First-principles data

Q: What does PBE give for ZrGe$_2$SiO$_8$ [Pmmm]?
A: The electron effective mass is 0.34 mₑ.

Task: estimate the r2SCAN result for CrSr$_2$N$_3$ [P$\bar{1}$] (under 12 GPa) (remark: doubtful).
Answer: direction-averaged hole mass m$_h$ (harmonic mean) 2.652 mₑ

Q: What does LAK give for ZrHfCa$_2$O$_6$ [Fm$\bar{3}$m] (under 3 GPa)?
A: The V/N is 13.7 Å³ per atom.

Task: estimate the PBE+rVV10L result for CaCd2S3 [Cmmm].
Answer: near-Fermi-level density of states (DOS, window half-width ≈ 0.2 eV) 0.170 states/eV per atom

Task: estimate the RPBE result for WMo [Cmmm].
Answer: V/N 16.1 Å³ per atom

Task: estimate the PET-OMAD-S (machine-learned potential) result for Ti$_2$ZrHfS$_8$ [C2/m] (remark: without LO-TO splitting).
Answer: ω$_{max}$(Γ) 348 cm⁻¹

Task: estimate the PBEsol result for GaInSb$_2$ [P3m1].
Answer: unit-cell edge length a 4.444 angstrom, unit-cell edge length c 7.337 angstrom, crystal density 5.665 g/cc, average nearest-neighbor distance 2.694 angstrom, shortest bond length from Ga to its first coordination sphere 2.655 angstrom and maximum distance from Ga to its first-shell neighbors 2.696 angstrom

Task: estimate the PBE result for Sn$_2$CdAu [P$\bar{3}$m1].
Answer: crystal density 8.695 g/cc and average nearest-neighbor distance 2.881 angstrom